A dilute vanadium atom occupying a Mo lattice site in trigonal Mo2C [P-31m] was studied in r2SCAN (remark: with a chemical potential of -0.02 eV for the replaced atom), where its heat of solution with respect to the pure elemental solute equals -0.81 eV.
Tantalum dissolved at low concentration in C49-TiSi2 was studied in r2SCAN (remark: it replaces Ti; with a chemical potential of -1.64 eV for the replaced atom), where its heat of solution with respect to the pure elemental solute equals -0.94 eV.
Within r2SCAN, a dilute B solute on Si's site in CaIr3Si7 [R-3c] (remark: with a chemical potential of -0.13 eV for the replaced atom) is found to have a heat of solution with respect to the pure elemental solute of 1.86 eV.
Within r2SCAN, a dilute In solute in ScCo3C [Pm-3m] (remark: it replaces Sc; with a chemical potential of -0.83 eV for the replaced atom) is found to have a heat of solution with respect to the pure elemental solute of 0.56 eV.
Scandium dissolved at low concentration in B20 CoSi [P2_13] was studied in r2SCAN (remark: it replaces Si; with a chemical potential of -0.96 eV for the replaced atom), where its heat of solution with respect to the pure elemental solute equals 0.16 eV.
A dilute Si solute in V3Ni [Pm-3n] was studied in r2SCAN (remark: it replaces Ni; with a chemical potential of -0.68 eV for the replaced atom), where its heat of solution with respect to the pure elemental solute equals -2.05 eV.
A dilute Rh solute in ZrCuGe2 [P4/nmm] was studied in r2SCAN (remark: it replaces Cu; with a chemical potential of -0.12 eV for the replaced atom), where its heat of solution with respect to the pure elemental solute equals -0.48 eV.
Within r2SCAN, antimony dissolved at low concentration in orthorhombic YCu2 [Imma] (remark: it replaces Cu; with a chemical potential of -0.25 eV for the replaced atom) is found to have a heat of solution with respect to the pure elemental solute of -1.45 eV.
A dilute Y solute in TiVMn2 [P4/mmm] was studied in r2SCAN (remark: it replaces Ti; with a chemical potential of -0.21 eV for the replaced atom), where its heat of solution with respect to the pure elemental solute equals 1.85 eV.
A dilute B atom occupying a Si lattice site (B(Si)) in CrB-type ZrSi was studied in r2SCAN (remark: with a chemical potential of -1.24 eV for the replaced atom), where its heat of solution with respect to the pure elemental solute equals -0.44 eV.
Within r2SCAN, ruthenium dissolved at low concentration in monoclinic Ni3PdSi4 [P2_1/m] (remark: it replaces Pd; with a chemical potential of -0.99 eV for the replaced atom) is found to have a heat of solution with respect to the pure elemental solute of -1.42 eV.
Within r2SCAN, silicon dissolved at low concentration in tetragonal Cu3Ag [P4/mmm] (remark: it replaces Cu; with a chemical potential of 0.0 eV for the replaced atom) is found to have a heat of solution with respect to the pure elemental solute of -0.36 eV.
Within r2SCAN, gallium dissolved at low concentration in tetragonal SrRh2Ge2 [I4/mmm] (remark: it replaces Ge; with a chemical potential of -1.63 eV for the replaced atom) is found to have a heat of solution with respect to the pure elemental solute of -1.55 eV.
Tellurium dissolved at low concentration in L21 Co2MnSi was studied in r2SCAN (remark: it replaces Si; with a chemical potential of -1.51 eV for the replaced atom), where its heat of solution with respect to the pure elemental solute equals 1.03 eV.
A dilute Al solute in rock-salt YAs [Fm-3m] was studied in r2SCAN (remark: it replaces Y; with a chemical potential of -3.63 eV for the replaced atom), where its heat of solution with respect to the pure elemental solute equals 0.59 eV.
Within r2SCAN, magnesium dissolved at low concentration in hexagonal Ti3SiN2 [P6_3/mmc] (remark: it replaces Ti; with a chemical potential of -1.54 eV for the replaced atom) is found to have a heat of solution with respect to the pure elemental solute of -0.07 eV.